monoclinic HfO2 (P21/c), Sc on Hf's site next to Ta on Hf's site, charge -1, spin 1/2, about C1 symmetry, nucleus: Hf with 7 O at 2.05 to 2.25 Å, 3.44 Å from the atom with the most spin / HSE (remark: hardly checked against measurements for such a metal; the isotropic part lacks core polarization) / principal component of A(¹⁷⁷Hf) with the smallest absolute value 12.0 MHz / intermediate-magnitude principal value of the ¹⁷⁷Hf hyperfine tensor 12.5 MHz / ¹⁷⁷Hf principal hyperfine coupling constant (largest in magnitude) 13.1 MHz
the reaction N2O* → N2* + O* on Pt(111) / harmonic transition-state theory on rev-vdW-DF2 (remark: this method missed its lab check on barriers) / 200 °C forward rate constant, log10(k/s⁻¹) 7.9 / 300 °C forward rate constant, log10(k/s⁻¹) 8.6 / 400 °C forward rate constant, log10(k/s⁻¹) 9.1 / log10 of the reverse reaction rate per site in s⁻¹ at unit coverages and 300 °C -6.1 / log10 of the fraction of gas-phase collisions with the surface that lead to reaction at 300 °C -4.8
an extra Fe atom in amorphous HfO2, charge -1, Fermi level at mid-gap, mean over cells' lowest sites / DD-PBE0 on r2SCAN geometries (remark: not checked against measurements; a learned potential made the glass; charge or spin leaves the guest in some cells; the glass settled further in some cells; this method may prefer other sites) / solution energy referenced to the isolated Fe atom 0.62 eV
gas-phase electron-impact dissociative ionization Co(CO)2(NO)(PH3) + e⁻ → NO⁺ + Co(CO)2(PH3) + 2e⁻ / CCSD(T)//ωB97X-D3(BJ) (remark: not checked against measurements; some of this molecule's thresholds have a large triples correction; spin-contaminated) / thermochemical reaction threshold ΔE(0 K) 11.56 eV
gas-phase dissociative ionization e⁻ + Y(iPr-fmd)3 → Y(iPr-fmd)2 + iPr-fmd⁺ (rearranged) + 2 e⁻, iPr-fmd: N,N'-diisopropylformamidinato / ωB97M-V//ωB97X-D3(BJ) (remark: not checked against measurements) / thermochemical reaction threshold ΔE(0 K) 11.04 eV
amorphous InGaZnO4 with a low mass density of 5.53 g cm⁻³, O atom (of a hydroxyl; neighbours In at 2.19 Å (which has 6 O), In at 2.20 Å (6 O), Zn at 2.27 Å (4 O); H at 0.981 Å; 0.98 Å from the defect) at interstitial H (charge +1; as a hydroxyl; nearest metals In at 2.6 Å, In at 2.6 Å, Zn at 2.8 Å, Ga at 3.0 Å and Ga at 3.0 Å) / r2SCAN with half a core hole (remark: such values missed their lab check; a learned potential made the glass) / oxygen K-edge absorption threshold shift ΔE relative to the same atom in the absence of the defect 2.39 eV / defect-induced shift of the same atom's O K-edge absorption centroid 1.24 eV
amorphous Ga-Zn oxide (Ga:Zn = 5:1), Ga atom (bonded to 5 O; 3.61 Å from the defect) at an O vacancy holding one H (charge -1; as H on metal; the missing O was bonded to 2 Ga and 2 Zn; nearest metals Zn at 1.6 Å, Ga at 1.8 Å, Ga at 2.1 Å, Zn at 2.2 Å and Ga at 3.2 Å) / r²SCAN (remark: such values missed their lab check; a learned potential made the glass; metals trap two of the electrons) / ⁷¹Ga C_Q 20.0 MHz / EFG asymmetry parameter η 0.74
Zn replacing Hf near the interface of an amorphous HfO2 layer on amorphous InGaZnO4, at a depth of 5.5 Å in amorphous HfO2 from interface 2, 7-fold coordinated by O / r²SCAN (remark: one site in one model; involves a charge at which the stack's own anions bond to each other; the same calculation in HSE06 missed its lab check) / spacing of the (q/q−1) and (q+1/q) charge transition levels, U_eff = ε(q/q−1) − ε(q+1/q), at q = -1 -0.36 eV
the transition state for diffusion of B into the stepped Ir(211) surface, 1.4 B atoms/nm², between its most stable site up to 2.15 Å deep and that 2.15 to 4.3 Å deep / rev-vdW-DF2 / lower frequency of the two B modes orthogonal to the reaction coordinate in a rigid host 455 cm-1 / vibrational wavenumber of B in the frozen host (upper of two modes normal to the path) 803 cm-1
AlEt3 adsorbed on bare bixbyite Y2O3(111), associative (non-dissociative) adsorption at 0.52 nm⁻² / RPBE-D3//r2SCAN+rVV10 (remark: not checked against measurements; counts from the monomer, though the vapour can be largely dimers) / adsorption energy E_ads (negative = exothermic) -2.81 eV
the reaction Mo((CH3)3CN)2Cl2* → Mo((CH3)3CN)2Cl* + Cl* on Mo(110) precovered with 11.4 Si per nm², 1.75 nm² cell / optB88-vdW//rev-vdW-DF2 (remark: the same calculation in rev-vdW-DF2 missed its lab check on clean surfaces' barriers; the surface itself rearranges) / apparent activation barrier, referenced to the gas-phase reactant -2.27 eV
4H-SiC(0001):H (1 H per top Si), etch step (*C)3Si• + NF3(g) → (*C)3SiF + NF2(g) (the dangling bond taking F from NF3), in-plane cell area of 0.98 nm² / transition-state theory on HSE06-D3(BJ)//r2SCAN+rVV10 with a CCSD(T) cluster correction (remark: this method missed its lab check on barriers; on the hexagonally stacked one of this polytype's two terraces; semilocal DFT tends to lower or remove radicals' barriers) / log10(r/s⁻¹) for barrier crossing per vacant site from the gas at 1 Torr and 25 °C -1.0 / log10(r/s⁻¹) for barrier crossing per vacant site from the gas at 1 Torr and 250 °C 0.7 / log10(r/s⁻¹) for barrier crossing per vacant site from the gas at 1 Torr and 600 °C 1.8 / log10(k/s⁻¹) for barrier crossing from the adsorbed state at 25 °C 7.5
a-GaZnO (Ga:Zn = 1:1), O atom (bonded to 2 Ga and 1 Zn at 1.83 to 2.05 Å) (the higher in coupling of 2 such), sample 5, generated by quenching, no defect introduced / r²SCAN (remark: such values missed their lab check; a learned potential made the glass) / ¹⁷O QCC (C_Q) 6.44 MHz / EFG asymmetry parameter η 0.32
oxygen-vacancy–nitrogen complex near the interface of an amorphous HfO2 film on amorphous In3GaZn2O8, within non-crystalline In3GaZn2O8, 0.5 Å from interface no. 2 / r²SCAN (remark: one site in one model; the glass itself may hold the carrier; the defect moves or rebonds away from this site; the same calculation in HSE06 missed its lab check) / +5/+1 trap level above the valence band edge of amorphous In3GaZn2O8 0.55 eV
bare alpha-quartz SiO2 (0001) with bridging-oxygen (siloxane) termination, reaction GaMe3 → GaMe2* + Me* (dissociative adsorption), simulation cell of area 1.44 nm² / r2SCAN+rVV10 (remark: another bond may react more easily; may be largely strain) / change in the supercell's outward dipole moment upon forming the adsorbed products from the surface before the step 0.83 e Å
monoclinic zirconium dioxide (P2_1/c), nickel at an interstitial site (Ni_i), 1E20 defects/cc, defect charge +2, free-carrier scattering off / PBEsol (partly with r2SCAN force constants) + T-matrix and Boltzmann transport (remark: the same calculation in r2SCAN missed its lab check on dopants that give free carriers; the defect's scattering is probably a little low; the host's anharmonic force constants fit less well than usual) / average phonon-defect scattering rate at 1.5 THz 3.1 ns⁻¹ / average phonon-defect scattering rate at 2 THz 7.2 ns⁻¹ / average phonon-defect scattering rate at 3 THz 42 ns⁻¹ / average phonon-defect scattering rate at 4 THz 100 ns⁻¹ / average phonon-defect scattering rate at 6 THz 130 ns⁻¹ / average phonon-defect scattering rate at 8 THz 150 ns⁻¹
SiCl2F(a) → SiCl2(a) + F(a) on Ti5Si3(0001)-Si/Ti / r2SCAN+rVV10//rev-vdW-DF2 (remark: not checked against measurements; run without spin, with rev-vdW-DF2's change with spin added; the program warned about an electronic state) / reaction energy with each species adsorbed separately -1.17 eV
transition state for the gas-phase ligand-exchange reaction GeH(CH3)3 + Al(CH3)3 → Ge(CH3)4 + AlH(CH3)2, along the singlet reaction coordinate / ωB97X-D3(BJ) / length of the Ge-H bond being cleaved 1.83 Å / Mayer bond order (MBO) of the Ge–H bond being broken 0.37 / length of the Al-C bond being cleaved 2.06 Å / Mayer bond order (MBO) of the Al–C bond being broken 0.70 / length of the forming Ge–C bond 2.47 Å / Mayer bond order of the forming Ge-C bond 0.39
a-InGaO (In:Ga = 1:2), Ga atom (bonded to 4 O; 2.94 Å from the defect) at interstitial H (charge -1; as H on metal; nearest metals Ga at 1.7 Å, In at 1.9 Å, In at 2.4 Å, Ga at 2.9 Å and Ga at 3.4 Å) / r²SCAN (remark: such values missed their lab check; a learned potential made the glass; usually not the lowest form at this charge; the sign means little, as η is near 1) / ⁷¹Ga C_Q 9.8 MHz / EFG asymmetry parameter η 0.91
Cu2O (Pn-3m), Na on Cu's site next to interstitial H, charge +1 / r²SCAN (remark: such values missed their lab check, which had only other elements) / initial-state Cu 2p core-level binding-energy shift relative to the perfect crystal (single atom 3.3 Å from the defect center, lower value of the 2 inequivalent sites at that distance) 0.31 eV / Cu 2p BE shift vs. defect-free bulk in the initial-state approximation (single atom 3.3 Å from the defect centre, higher-valued of 2 environments at this distance) 0.51 eV / Cu 2p binding energy shift relative to defect-free bulk in the initial-state approximation (single atom 3.7 Å from the defect centre) -0.17 eV / Cu 2p binding energy shift relative to defect-free bulk in the initial-state approximation (single atom 3.9 Å from the defect centre) 0.55 eV / Cu 2p binding energy shift relative to defect-free bulk in the initial-state approximation (single atom 4.1 Å from the defect centre) 0.64 eV / copper 2p initial-state chemical shift in binding energy, referenced to the perfect lattice and averaged over the 2 atoms in the lower-valued of 2 distinct sets lying 4.9 Å from the centre of the defect 0.58 eV
ZrO2 + 6.25 at.% La (cation basis), orthorhombic Pbca, antipolar, with 1.56% of O sites empty to balance the dopant charge, lattice-matched to the polar phase's (001) plane under -3% biaxial strain, own minimum-energy orientation, cation disorder from a single Zr30La2O63 SQS / HSE06 on r2SCAN+rVV10 geometries (remark: not checked against measurements) / relative energy (polar Pca2_1 film = 0) -62.6 meV per formula unit
SiGe (F-43m) with Se on 6.25% of the Si sites (1.5×10²¹ cm⁻³), ordered alloy, periodic array of neutral dopants, at the undoped r2SCAN lattice, site symmetry -43m, no spin-orbit coupling / HSE06 on r2SCAN geometries (remark: not checked against measurements; its carriers are neither clearly free nor bound) / theoretical average in-gap impurity band energy relative to the VBM 0.91 eV / theoretical energy of the in-gap impurity band bottom with respect to the valence band edge 0.47 eV / theoretical in-gap impurity band top (VBM = 0) 1.22 eV / electron filling of the in-gap dopant band 100 % / proportion of the impurity-induced gap states residing on selenium 11 % / projection of the in-gap impurity band onto the atoms adjacent to Se 39 %
aqueous oxidation of the Ge-H bond in GeH3-H by H2O2 with HCl, +3 explicit H2O, [preassociated etchant] = 1 M, one-step oxidation / LC-ωPBE-D3(BJ)/SMD//B3LYP-D4 (remark: this method missed its lab check) / free energy of the pre-reaction complex with respect to the isolated reactants at 25 °C 23.3 kJ mol⁻¹ / free energy of activation (ΔG‡) measured from the separate reactants for rupture of the Ge-H and O-O bonds to give new Ge-O and H-O bonds at 25 °C 153.7 kJ mol⁻¹ / relative free energy of the product complex (PC) at 25 °C, with the sum of the isolated reactants set to zero -361.8 kJ mol⁻¹
alpha-Al2O3 (R-3c), La on Al's site next to Zr on Al's site, charge 0, spin 1/2, about C3 symmetry, nucleus: Zr with 6 O at 2.08 to 2.13 Å, part of the defect and with the most spin / HSE (remark: hardly checked against measurements for such a metal; the orbital term is left out, and may be large; the isotropic part lacks core polarization) / anisotropic component (A∥ − A_iso)/2 of the ⁹¹Zr hyperfine tensor -17.6 MHz
complexation reaction [Hf(OH)4(H2O)2] + C6H6O ⇌ [Hf(C6H5O)(OH)3(H2O)2] + H2O in aqueous medium, ligand, in any protonation state: phenolate / ωB97M-V/SMD//B3LYP-D4 with no outer waters (remark: not checked against measurements, and ωB97M-V/SMD's mean absolute error on binding constants is 9.3 log units) / base-10 logarithm of the equilibrium constant at 25 °C 1.0 / standard reaction Gibbs energy at 25 °C -5.9 kJ mol⁻¹
a-Si3N4 surface at coverages of 4.3 nm⁻² for NH2 and 4.3 nm⁻² for NH, etch step (*N)Si(OH)3 + H2O(g) → *NH + Si(OH)4(g) (H2O breaking the last Si-N back bond, with a neighbouring group of the surface as the proton's relay; once the site has reacted with 2 H2O), initial coordination shell of the reacting Si: 3 O at 1.63, 1.64 and 1.64 Å plus 1 N at 1.71 Å, scissile bond 1.71 Å, supercell area 1.16 nm² / RPBE//r2SCAN+rVV10 (remark: r2SCAN+rVV10 missed its lab check on barriers; a lower path may exist; its edge-sharing tetrahedra may be unusually reactive; one patch of a glass that a learned potential made; one site of one small amorphous model; the surface is metastable, as it has a lower form) / activation energy from the adsorbed state 3.87 eV / transition-state energy relative to the separated reactants 3.73 eV / reverse activation energy relative to the adsorbed products 3.95 eV
a single Sb adatom at a B step (with a triangular microfacet) of Ti(0001) / transition-state theory on PBEsol (remark: the same calculation in r2SCAN+rVV10 missed its lab check on barriers; the prefactor is assumed, and may be tenfold off; only a scale, as the barrier is under 3 kT) / per-path rate constant for interlayer exchange down the step at 25 °C 1.5e+12 s⁻¹ / per-path rate constant for interlayer exchange down the step at 100 °C 1.6e+12 s⁻¹ / per-path rate constant for interlayer exchange down the step at 250 °C 1.7e+12 s⁻¹ / per-path rate constant for interlayer exchange down the step at 400 °C 1.7e+12 s⁻¹
Si2H6* → 2 SiH3* over Si-terminated tetragonal MoSi2(112) bearing 6.5 Br atoms/nm², A = 1.24 nm² / harmonic transition-state theory on rev-vdW-DF2 (remark: this method missed its lab check on clean surfaces' barriers; the layer has a lower arrangement that the search missed; the surface itself rearranges; DFT didn't follow the whole path) / log₁₀ of the reaction probability per gas-surface collision at 300 °C, without blocking by the layer -17.2
amorphous In-Zn oxide (In:Zn = 1:3), In atom (with a share of the trapped electrons; neighbours O at 2.15, 2.15, 2.23 and 2.34 Å; nearest metal Zn at 2.70 Å; 2.08 Å from the defect) at an O vacancy (charge 0; the missing O was bonded to 2 In and 1 Zn; nearest metals Zn at 1.2 Å, In at 1.9 Å, In at 2.1 Å, Zn at 3.2 Å and Zn at 3.4 Å) / LAK ΔSCF on r2SCAN geometries (remark: not checked against measurements; a learned potential made the glass) / In 3d binding energy relative to the average for indium in the defect-free film -0.15 eV
CH4* on Al-terminated Ni2Al3(10-11) / optB88-vdW//rev-vdW-DF2 (remark: the same calculation in rev-vdW-DF2 missed its lab check on binding energies) / ΔG_ads (harmonic approximation, 200 °C, 10 Pa) 0.61 eV / ΔG_ads (harmonic approximation, 300 °C, 10 Pa) 0.76 eV / ΔG_ads (harmonic approximation, 400 °C, 10 Pa) 0.90 eV
Al_Ga near the Al2O3/GaN(0001) interface, d = 3.5 Å from interface 1 into GaN, (0001) Ga-face of GaN abutting Al2O3, NN: 4 N / HSE (remark: one site in one model) / net spin moment of the cell at charge 0 0.00 μB / Al–N bond length, the shortest bond of the Al atom, in charge state 0 1.894 Å / IAO atomic charge of Al for the defect in charge state 0 1.08 e
Ir substituting for one Ru atom in the first layer of the Ru(0001) surface / RPBE on rescaled rev-vdW-DF2 geometries (remark: the same calculation in rev-vdW-DF2 missed its lab check on pure metals) / E_f(Ir_Ru) with respect to solid Ir and Ru -0.35 eV / solute segregation energy (zero at the corresponding site 4.2 Å deep, negative where this site is more stable) -0.11 eV